{"formula": "Mo2Co3Al", "sg": "Cmmm", "case": "at a pressure of 6 GPa", "xc": "PBEsol", "DOS within ~0.2 eV of EF [states/eV per atom]": 0.782}
{"formula": "cobalt distannide", "sg": "I4/mcm", "case": "+3% strain applied along the [100] axis", "xc": "SCAN+rVV10", "DOS within ~0.2 eV of EF [states/eV per atom]": 0.443}
{"formula": "CrFePt6", "sg": "P4/mmm", "xc": "r2SCAN", "unit cell dimension a [angstrom]": 5.506, "cell parameter along the c axis [angstrom]": 3.905, "volumetric mass density [g/cm3]": 17.93, "mean distance to the closest neighbouring atom [angstrom]": 2.745, "shortest Pt–neighbor distance in the first coordination shell [angstrom]": 2.738, "longest Pt–neighbour distance in the first coordination sphere [angstrom]": 2.769}
{"formula": "C4Br6", "sg": "C2/m", "xc": "HSE06+D3(BJ)", "remark": "doubtful", "electron band mass [m_e]": 1.59}